DFT results

[r²SCAN on r²SCAN+rVV10 geometries] a-HfO₂ functionalized with OH at 6.7 groups/nm², surface O atom (bonded to 2 Hf, and to S of the adsorbate; accepting an H bond from O; 2.1 Å below the adsorbate-free surface's top heavy atom) beside adsorbed atomic S, coverage 0.84 per nm² (remark: one small patch, and a learned potential made the glass; a bond of the surface opens): atoms-in-molecules (AIM) charge on O in the ground state = -1.12 e, q_Bader(O) with the core hole (hole charge included) = -0.71 e